Computed values

[r2SCAN] cubic Ba₄NaB₃N₆ (space group Im3̄m, #229), neutral Baᵢ, 28-atom cell: maximum displacement of a host atom from its unrelaxed position = 0.600 Å
[r2SCAN] monoclinic CdZnCa₂AsP (space group Pm, #6): directionally averaged hole effective mass (harmonic mean) = 0.726 m_0, mixing energy relative to Ca₂ZnCdP₂ and Ca₂ZnCdAs₂ in the P2/m structure = 3.101 meV atom⁻¹
[r2SCAN] orthorhombic tantalum niobium tin arsenide (Ta₂Nb₁₀Sn₃As) (space group Pmmm, #47), Pb(Sn) (next to 10 Nb and 2 Ta), 1 in 6: DOS near E_F (about ±0.4 eV) = 0.931 states/eV per atom
[r2SCAN] monoclinic copper mercury fluoride (CuHgF₅) (space group C2/m, #12), Cd(Hg), 1 in 4: substitutional energy = -2.60 eV
[SevenNet-l3i5 (machine-learned potential)] monoclinic yttrium nickel silicide (Y₂NiSi₂) (space group C2/m, #12): bulk modulus B_0 = 98 GPa
[vdW-DF-cx] MgV4O10 (space group P-1), Mo substituting for V (4-fold site), 1 in 8: calculated maximum gap around the Fermi energy = 1.766 eV, calculated energy separation between the highest filled and lowest empty states = 0.000 eV
[r2SCAN+SOC] rhombohedral scandium zirconium selenide (ScZr₄Se₈) (space group R3̄m, #166), neutral V(Zr) (site 2 of 2), 26-atom cell, from the pure elements (remark: doubtful: it includes the strain energy of another functional's geometry): ΔE_f = 4.55 eV
[TM] monoclinic FeMnSe₂F₂ (space group Pm, #6) (remark: doubtful: it includes the strain energy of another functional's geometry): mixing energy relative to MnSeF and FeSeF in the P3m1 structure = 17.98 meV atom⁻¹